According to BEEF-vdW, monoclinic HfTi3Co2Au2 in Cm (remark: doubtful: it includes the strain energy of another functional's geometry) has an energy of mixing from Hf2CoAu and Ti2CoAu in the P21/m structure of 17.73 meV/atom.